an extra Mn atom in amorphous Si2N2O, charge 0, mean over cells / r²SCAN (remark: a learned potential made the glass; charge or spin leaves the guest in some cells; an electronic state is unsure) / QTAIM charge of Mn at the transition state of migration 1.18 e / total magnetic moment at the transition state of migration 5 μ_B / NN distance of Mn (migration transition state, TS) 2.12 Å / transition-state strain energy of the glass matrix for migration 3.74 eV